Simulation summary

- tetragonal lutetium pyrogermanate, temperature: 300: Boltzmann equation in r²SCAN mean relative phonon linewidth at room temperature (r2SCAN) 1.9 %, Wigner coherence term as a fraction of the total lattice thermal conductivity at room temperature (r2SCAN, Boltzmann transport) 10 %
- tetragonal Pb2OF2 (P4_2/nmc), temperature: 300: Boltzmann equation in r²SCAN mean relative phonon linewidth at room temperature (r2SCAN) 14.7 %
- monoclinic PbDy2Si2S8 (C2/c), temperature: 300: Boltzmann equation in r²SCAN mean relative phonon linewidth at room temperature (r2SCAN) 12.7 %